Within DFT-PBEsol, Sc6SnGeN (space group F-43m, cubic) is found to have a density of states within about 0.2 eV of the Fermi energy of 1.008 states/eV per atom.
Within TASK, ordered ScTe0.75Se0.25 (space group Cmmm, orthorhombic) is found to have a density of states within about 0.2 eV of the Fermi energy of 0.600 states/eV per atom.
Within DFT-PBEsol, cubic TaC is found to have a density of states within about 0.2 eV of the Fermi energy of 0.304 states/eV per atom and an average electron speed at the Fermi level of 9.812 10⁵ m/s.
Co2Se3 (space group P21/m, monoclinic) (+1% axial strain in the [001] direction) was studied in DFT-PBEsol, where its density of states within about 0.2 eV of the Fermi energy equals 0.683 states/eV per atom, its E_strain equals 0.421 meV/atom and its tension-positive uniaxial stress equals 0.840 GPa.
Ta2Mo3C2N3 (space group P3m1) was studied in DFT (LDA), where its density of states within about 0.2 eV of the Fermi energy equals 0.210 states/eV per atom.
PtAu4Cu3 (space group Pmmm) was studied in DFT (r2SCAN), where its density of states within about 0.2 eV of the Fermi energy equals 0.307 states/eV per atom.
V5Se4 (space group I4/m, tetragonal) ((001) biaxial strain, ε_∥ = +2.25%, ε_⊥ = 0) was studied in DFT-PBEsol (remark: doubtful: the average over energy may be far from the value at the Fermi level itself, and can even change the other way), where its density of states within about 0.2 eV of the Fermi energy equals 0.726 states/eV per atom.
Within r2SCAN-L, YPdGa (space group P-62m) (-2.4% biaxial strain in the (0001) plane, other dimensions held) (remark: doubtful) is found to have a density of states within about 0.2 eV of the Fermi energy of 0.666 states/eV per atom and an E_strain of 18.09 meV/atom.
Y4Zn4AlPb (space group P4/m, tetragonal) (under biaxial strain of -2.4% in the (100) plane) was studied in MVS, where its density of states within about 0.2 eV of the Fermi energy equals 0.477 states/eV per atom.
CaCuO2 (space group Cmmm, orthorhombic) (at a pressure of 12 GPa) was studied in DFT (r2SCAN), where its density of states within about 0.2 eV of the Fermi energy equals 0.261 states/eV per atom.
In4NAs3 (space group P3m1, trigonal) was studied in WC, where its density of states within about 0.2 eV of the Fermi energy equals 0.102 states/eV per atom.
Within DFT (r2SCAN), Ta4IrMg3 (space group Pmmm, orthorhombic) (in the unit cell of Ta4IrZn3) is found to have a density of states within about 0.2 eV of the Fermi energy of 0.485 states/eV per atom.